DFT results

Ti2SiMoC4 [P3m1, No. 156] (under biaxial strain of -2% in the (0001) plane) was studied in PBEsol, where its volume equals 12 Å³ per atom.
Sr4SeTe3 [Cmmm, No. 65] was studied in HSE06, where its calculated band gap equals 2.4 eV.
Within r2SCAN, GaAsO4 (gallium arsenate) [C2/m, No. 12] (remark: doubtful) is found to have a hole mass (harmonic mean over directions) of 5.900 m_e.
Al2SnO5 [Pnnm, No. 58] was studied in PBEsol, where its electron effective mass equals 0.37 electron masses.
AgAuZnSiS4 [I-4] (+2% biaxial strain in the (001) plane, other dimensions held) was studied in GLLB-SC, where its electron effective mass equals 0.19 electron masses.
Within r2SCAN, InCrO2 [C2/m, No. 12] (under biaxial strain of +1.5% in the (010) plane) is found to have a magnetic moment of 0.0 μB per atom.
Within r2SCAN, MgRuCuZn [Pmmm, No. 47] is found to have a formation energy of -0.1 eV per atom.
Within rSCAN, KPdF3 [Pm-3m] is found to have a density of states within about 0.2 eV of the Fermi level of 0.260 states/eV per atom.
CaYLi2Pb2 [P-3m1, No. 164] (lattice fixed to that of CaYLi2Sn2) was studied in r2SCAN, where its mean distance to the nearest neighbour equals 2.941 Å and its mean distance from the Pb site to its 3 nearest neighbours equals 2.753 Å.
Within TPSS, V2Cu [Fmmm, No. 69] (+2.4% (001) biaxial strain, out-of-plane dimension fixed) (remark: doubtful: the k-mesh, or the interpolation on it, may be too coarse) is found to have a density of states within about 0.2 eV of the Fermi level of 0.887 states/eV per atom.
hcp Kr [P63/mmc] (at 1.5 GPa) was studied in HSE06+D3, where its calculated smallest direct gap equals 8.803 eV, its shear modulus (Hill average) equals 3.48 GPa, its Young's modulus (Hill average) equals 9.26 GPa, its elastic constant C11 equals 14.27 GPa, its elastic constant C12 equals 7.75 GPa and its elastic constant C13 equals 5.35 GPa. Measurements on Kr (solid, Fm-3m) at ambient pressure find a band gap of 11.7 eV.
Ca2LaNbO6 [C2/m, No. 12] was studied in r²SCANh, where its calculated band gap equals 4.3 eV.
Li2CaPbCl6 [R3, No. 146] (uniaxial [0001] strain of +1.5%) was studied in PBE0, where its calculated band gap equals 6.0 eV.
CsAg2CdF5 [Immm] was studied in PBEsol, where its volume equals 17 Å³ per atom.
Within PBEsol+DMFT, CaTiMnP2 [I-4m2, No. 119] is found to have a calculated band gap of 0.0 eV.
Within PET-OMat-S (machine-learned potential), Sr2Mn4Si3Ge [Amm2, No. 38] is found to have a volume of 18 Å³ per atom.
Within r²SCAN+rVV10, Pb5Ge2Sn3 [Imm2] (+2% biaxial strain in the (010) plane) is found to have a density of states within about 0.2 eV of the Fermi level of 0.215 states/eV per atom.
Fe4GaAlN2 [P-6m2, No. 187] was studied in optPBE-vdW, where its magnetic moment equals 0.1 μB per atom.
Within PBEsol+DMFT, CrAl [Fd-3m, No. 227] is found to have a largest lasting moment of a d shell in the paramagnet of 0.151 μB, a largest instantaneous moment of a d shell of 1.991 μB and a mass enhancement of the quasiparticles of 1.299.
GeSiCSn [Pmm2] was studied in PET-OMat-S (machine-learned potential), where its volume equals 19 Å³ per atom.
Ni4Cu3 [I4/mmm, No. 139] was studied in HSE06, where its magnetic moment equals 0.4 μB per atom.
Ba3HfMn2O9 [P-3m1, No. 164] was studied in DD-r²SCANH, where its magnetic moment equals 0.0 μB per atom.
Within PET-OMat-S (machine-learned potential), IrRu4Ag3 [P3m1, No. 156] (remark: without LO-TO splitting) is found to have a highest zone-center phonon of 263 cm⁻¹.
Within LDA, BaAuP [P-6m2] (+0.5% uniaxial strain along [0001]) is found to have a density of states within about 0.2 eV of the Fermi level of 0.157 states/eV per atom, an energy relative to the unstrained cell of 0.222 meV/atom and a uniaxial stress, positive in tension of 0.398 GPa.